Within r2SCAN meta-GGA, La5Sn3S in P63/mcm is found to have a site moments (Sn) of -0.04 μB.